Calculated properties

According to PET-OMAD-S (machine-learned potential), a substitutional thallium impurity at the gallium site (4-fold site) in SnGa$_3$Ni$_4$Sr$_2$ (space group No. 21) (site fraction 1/9) has a substitution energy of 0.8 eV. According to DFT-PBEsol, CuBa$_2$Si$_2$O$_7$ (space group No. 113) has a maximum atom-resolved spin moment of 0.615 μ_B. According to TM, the (100) surface of LuScO3 (space group Pnma) (8.4 Å film) has an E$_{vac}$ − E$_{VBM}$ of 5.8 eV. At the r2SCAN+rVV10 level, a substitutional silver impurity at the selenium site (site 1 of 2) in epsilon-InSe (site fraction 1/16) shows a lattice parameter along the a axis of 4.015 Å, a unit-cell edge length c of 16.48 Å, an average distance from the impurity site to the 3 nearest atoms of 2.797 Å and a per-atom volume change ΔV/V$_0$ of -2.336 %. According to DFT-HSE06, SrMg4Ga2 (space group Cmmm) has an electronic density of states near the Fermi level (within about 0.4 eV) of 0.334 states/eV per atom. At the TM level, the IrRuSc$_2$(110) surface (space group No. 225) (thickness t = 6.7 Å) (remark: doubtful: it includes the strain energy of another functional's geometry) shows a specific surface energy of 2.5 J/m2. At the PBEsol+SOC level, a freestanding sheet of Mn$_2$GeI$_6$ (space group No. 162) (1L) (remark: not the ground state) shows a maximum atom-resolved spin moment of 4.342 μ_B and a largest magnitude of the atomic orbital moment μ$_L$ of 0.027 μ_B. At the DFT-PBEsol level, Sn$_3$Pd$_3$Mg$_2$ (space group No. 193) shows a ΔH$_f$ of -0.5 eV atom⁻¹. According to DFT-r2SCAN, a neutral V-on-Co antisite in V2Mn3CoSi2 (space group R3m) (32-atom cell, from the pure elements) has a formation enthalpy of 0.7 eV. At the DFT-PBEsol level, the (110) surface of Mg3TaPd4 (space group P4/mmm) (4.1 Å film) shows a calculated electronic band gap of 0.0 eV. According to r2SCAN+SOC, the neutral gallium vacancy (10-fold site) in Ga$_4$PdIr$_2$Ba (space group No. 166) (32-atom supercell) has an electronic density of states near the Fermi level (within about 0.4 eV) of 0.401 states/eV per atom. According to rSCAN, a neutral Ir vacancy in YbIr2 (space group Fd-3m) (24-atom cell) has an electronic density of states near the Fermi level (within about 0.4 eV) of 0.799 states/eV per atom.